DFT results

With r2SCAN shifted to the HSE06 gap, we obtain for Fe1 La2 Ra1 S5 in I4/mcm a RI at 589 nm of 1.90. Calculations on a substitutional Ta impurity at the Hf site in F5 Hf1 Rb1 in Cmce with HSE06 yield a trap depth Ec − Et (0/−1) of 0.80 eV. With r²SCAN, we obtain for Ag4 O8 Pd3 Zn1 in C2/m a C22 of 183 GPa. With r2SCAN with spin–orbit coupling, we obtain for Ca3 S2 Te1 in P3̄m1 a S_undoped(600 K) of -322 uV/K. Calculations on holes in Cd1 Cu2 Ge1 S2 Se2 in Fmm2 with HSE06 with spin–orbit coupling yield a Seebeck coefficient (1e+18 cm⁻³ doping, 600 K) of 648 uV/K, a Seebeck coefficient (1e+19 cm⁻³ doping, 600 K) of 451 uV/K, a Seebeck coefficient (1e+20 cm⁻³ doping, 600 K) of 266 uV/K and a Seebeck coefficient (1e+21 cm⁻³ doping, 600 K) of 122 uV/K. Calculations on electrons in K5AuAs2 in P63/mmc with r2SCAN with spin–orbit coupling (remark: The undoped crystal's own electrons and holes change the coefficient by 10 μV/K or more up to 10¹⁸ per cm³ at 900 K, and the second set's often at heavier doping and lower temperature too. Those values hang on the gap, and on giving electrons and holes the same relaxation time. r2SCAN usually makes a gap too narrow. HSE06 gives these bands a gap of 1.00 eV) yield a max. power factor/τ (Seebeck magnitude ≥ 100 μV/K, T = 900 K) of 12 ×10¹⁰ W/(m K² s). Calculations on a substitutional Nd impurity at the Ag site in Ag1 Ba1 F1 Se1 in P4/nmm (in the growth that favours it most) with r2SCAN with HSE06 band edges yield a defect formation energy of the +2 charge state for EF at the valence band edge of 0.41 eV. With r2SCAN shifted to the HSE06 gap, we obtain for Ce2 H4 S1 in R3̄m a calculated absorption onset energy minus bandgap of 0.02 eV and an ideal solar cell efficiency for a 0.5 μm thick absorber with direct absorption only of 8.8 %. With r2SCAN+rVV10, we obtain for Na3 Pu2 Se6 Tl1 in C2/m a calculated band-gap energy (incl. SOC) of 0.18 eV. With r2SCAN shifted to the HSE06 gap, we obtain for Li1 S1 Sb1 Se1 in Cc a RI at 589 nm of 2.87. With r²SCAN, we obtain for the 193Ir Mössbauer spectrum of Co1 Ir1 in Pnma an iridium quadrupole splitting Δ of 0.45 mm/s, an Ir-site Vzz of 2.88 ×10²¹ V/m² and an asymmetry parameter of the electric field gradient at Ir of 0.14. Calculations on Mn1 O6 Rh1 Sb1 in C2/c with r2SCAN+U yield an avg. Bader charge (Mn) of 1.89 e, an avg. Bader charge (Rh) of 1.63 e, an avg. Bader charge (Sb) of 3.03 e and an avg. Bader charge (O) of -1.09 e. Calculations on Ca1 Mn1 Pd6 in P4/mmm with r2SCAN with spin–orbit coupling yield a μ_orb of Mn (spins ∥ c) of 0.013 Bohr magnetons and a μ_orb of Mn (spins ∥ a) of 0.013 Bohr magnetons. With r2SCAN+rVV10, we obtain for As1 Au1 K1 Rb1 in Ama2 an Au-site Vzz of -51.4 ×10²¹ V/m², an asymmetry parameter of the electric field gradient at Au of 0.11, a size of the Au NMR quadrupolar coupling CQ of 680 MHz and a highest nuclear quadrupole resonance frequency of gold of 341 MHz. With r2SCAN+rVV10 with HSE06 band edges, we obtain for Fm3̄m CaF₂(111) on a R3̄m GeSb₂Te₄(0001) substrate (remark: this method missed its lab check) a conduction band step from GeSb₂Te₄ to CaF₂ of 3.79 eV. Calculations on Ca1 Hf1 Ir1 O6 in P3̄1c with r²SCAN yield a total magnetic moment per atom of 0.00 μB/atom. With r²SCAN, we obtain for Al1 O6 Ru1 Sr1 in P312 a one-dimensional rms displacement of Sr atoms at 298 K of 0.102 Å, a one-dimensional rms displacement of Al atoms at 298 K of 0.084 Å, a one-dimensional rms displacement of Ru atoms at 298 K of 0.076 Å and a one-dimensional rms displacement of O atoms at 298 K of 0.100 Å. Calculations on RuVSe4 in P1 with r2SCAN+rVV10 yield a total magnetic moment per atom of 0.00 μB/atom. With r2SCAN with HSE06 band edges, we obtain for a substitutional Pr impurity at the Ba site in Ba1 O3 Si1 in R3̄m (site 6c at 0 0 0.21, in the growth that favours it most) (remark: further charges may be stable) a midgap formation energy of -0.44 eV. With r²SCAN, we obtain for Al5 As3 Se3 in Pmm2 an RMS atomic displacement (Al, a axis, 298 K) of 0.097 Å, an rms vibrational amplitude of Al in the b direction at 298 K of 0.095 Å, an rms thermal displacement of Al atoms parallel to c at 298 K of 0.099 Å, an RMS atomic displacement (As, a axis, 298 K) of 0.089 Å, an rms vibrational amplitude of As in the b direction at 298 K of 0.089 Å and an rms thermal displacement of As atoms parallel to c at 298 K of 0.090 Å. Calculations on the 197Au Mössbauer spectrum of Nb2Ni9Au in P4/mmm with r²SCAN yield a gold quadrupole splitting Δ of -0.16 mm/s, an Au-site Vzz of -1.53 ×10²¹ V/m² and an asymmetry parameter of the electric field gradient at Au of 0.00. Calculations on the 193Ir Mössbauer spectrum of Ca6 Ir1 Pd1 Sr2 in Fm3̄m with r²SCAN yield an Ir Mössbauer isomer shift with respect to iridium metal of 2.57 mm/s and an iridium quadrupole splitting Δ of 0.00 mm/s. With r²SCAN, we obtain for Al3 Ge2 Ir1 La3 in P6̄2m an asymmetry parameter of the electric field gradient at La of 0.15, an Ir-site Vzz of 0.83 ×10²¹ V/m² and an asymmetry parameter of the electric field gradient at Ir of 0.00. Calculations on V3Rh2Ir in Cmmm with r²SCAN yield an Ir-site Vzz of 8.60 ×10²¹ V/m², an asymmetry parameter of the electric field gradient at Ir of 0.31, a size of the Ir NMR quadrupolar coupling CQ of 170 MHz and a highest nuclear quadrupole resonance frequency of iridium of 86.1 MHz.